Computed values

Co2Pt2CuAl (space group P4mm) / r2SCAN meta-GGA / DOS near E_F (about ±0.2 eV): 0.596 states/eV per atom / spin polarisation near the Fermi level: -47.64 % / maximum local spin moment: 2.195 Bohr magnetons
tetragonal ZrTiZn intermetallic (space group I4mm) / MS2 / DOS near E_F (about ±0.2 eV): 0.964 states/eV per atom / mean magnitude of the group velocity on the Fermi surface: 2.869 10⁵ m/s
tetragonal Pt₂NiGa intermetallic (space group P4/mmm), +6.75% shear strain between [001] and [100] / GGA-PBEsol / DOS near E_F (about ±0.2 eV): 0.906 states/eV per atom / mean magnitude of the group velocity on the Fermi surface: 2.781 10⁵ m/s / maximum local spin moment: 0.000 Bohr magnetons / E(ε) − E(0): 19.98 meV atom⁻¹ / shearing stress: 6.844 GPa
rhombohedral Nb₂V₃Al intermetallic (space group R3̄m), -1.2% biaxial strain in the (11-20) plane / r2SCAN meta-GGA / DOS near E_F (about ±0.2 eV): 0.995 states/eV per atom / E(ε) − E(0): 3.565 meV atom⁻¹ / mean in-plane stress σ_∥ (positive = tensile): -3.253 GPa
tetragonal SrPdAlSi₂ (strontium palladium aluminum silicide) (space group I4̄m2) / GGA-PBEsol / DOS near E_F (about ±0.2 eV): 0.234 states/eV per atom / Hill shear modulus: 57.44 GPa / modulus of elasticity (Hill average): 143.7 GPa / stiffness matrix element C11: 162.2 GPa / stiffness matrix element C12: 50.10 GPa / stiffness matrix element C13: 64.19 GPa
orthorhombic ScInZr₂O₄ (scandium indium zirconium oxide) (space group Cmmm) / HSE06 hybrid DFT / DOS near E_F (about ±0.2 eV): 0.285 states/eV per atom
LaScZn2 (space group P4/mmm) / DFT-LDA / DOS near E_F (about ±0.2 eV): 1.046 states/eV per atom / mean magnitude of the group velocity on the Fermi surface: 2.734 10⁵ m/s
Mg2YN (space group R-3m) / SCAN+rVV10 / DOS near E_F (about ±0.2 eV): 0.436 states/eV per atom / mean magnitude of the group velocity on the Fermi surface: 3.117 10⁵ m/s
tetragonal TiAlCu₂ intermetallic (space group P4/nmm), on the lattice of TiNiCu2 / HSE06 hybrid DFT / DOS near E_F (about ±0.2 eV): 0.348 states/eV per atom
monoclinic Cd₂Pb₂P₃Sb (space group C2) / r2SCAN meta-GGA / DOS near E_F (about ±0.2 eV): 0.024 states/eV per atom
tetragonal Mg₆In₂O (magnesium indium oxide) (space group P4/mmm) / r2SCAN+rVV10 (remark: doubtful: the average over energy may be far from the value at the Fermi level itself, and can even change the other way) / DOS near E_F (about ±0.2 eV): 0.294 states/eV per atom
cubic MgYPdRh intermetallic (space group F4̄3m) / MS2 / DOS near E_F (about ±0.2 eV): 0.480 states/eV per atom / mean magnitude of the group velocity on the Fermi surface: 4.427 10⁵ m/s
VZrPtS6 (space group P3m1), on the lattice of HfZrPtS6 / r2SCAN+D3(BJ) / DOS near E_F (about ±0.2 eV): 0.340 states/eV per atom / spin polarisation near the Fermi level: 84.63 % / maximum local spin moment: 1.423 Bohr magnetons
L12 CrNi₃ / r2SCAN meta-GGA / DOS near E_F (about ±0.2 eV): 1.072 states/eV per atom / mean magnitude of the group velocity on the Fermi surface: 2.253 10⁵ m/s / spin polarisation near the Fermi level: 77.55 % / maximum local spin moment: 2.682 Bohr magnetons
hexagonal Ti₄GaO₂S (space group P6̄m2) / AM05 / DOS near E_F (about ±0.2 eV): 0.736 states/eV per atom
tetragonal Nb₅Mo intermetallic (space group P4/mmm) / AM05 / DOS near E_F (about ±0.2 eV): 1.137 states/eV per atom
trigonal HfTaNbC₃ (hafnium tantalum niobium carbide) (space group P3m1), -1.2% biaxial strain in the (11-20) plane / rev-vdW-DF2 / DOS near E_F (about ±0.2 eV): 0.282 states/eV per atom
tetragonal iron digermanide (FeGe₂) (space group I4/mcm), -0.8% uniaxial strain along [001] / r2SCAN+rVV10 / DOS near E_F (about ±0.2 eV): 0.391 states/eV per atom / spin polarisation near the Fermi level: -7.75 % / maximum local spin moment: 1.976 Bohr magnetons; vs expt.: unstrained FeGe2 (I4/mcm): ordered moment 1 μB (for Fe, 4.2 K, approximate)
trigonal SnGe₂ (tin germanide) (space group P3̄m1) / WC / DOS near E_F (about ±0.2 eV): 0.063 states/eV per atom
tetragonal YRhCuSi₂ (yttrium rhodium copper silicide) (space group I4̄m2), on the lattice of YAuCuSi2 / HSE06 hybrid DFT / DOS near E_F (about ±0.2 eV): 0.519 states/eV per atom
rhombohedral AuSn₂ intermetallic (space group R3̄m) / LDA+SOC / DOS near E_F (about ±0.2 eV): 0.505 states/eV per atom / mean magnitude of the group velocity on the Fermi surface: 8.981 10⁵ m/s
PtCoO2 (space group R-3m), at 10 GPa / GGA-PBEsol / DOS near E_F (about ±0.2 eV): 0.158 states/eV per atom / mean magnitude of the group velocity on the Fermi surface: 6.656 10⁵ m/s
tetragonal Pd₃Zn intermetallic (space group I4/mmm) / WC / DOS near E_F (about ±0.2 eV): 0.879 states/eV per atom / mean magnitude of the group velocity on the Fermi surface: 2.574 10⁵ m/s
tetragonal Sc₃AuGa₂ intermetallic (space group P4/mmm) / DFT-LDA / DOS near E_F (about ±0.2 eV): 0.776 states/eV per atom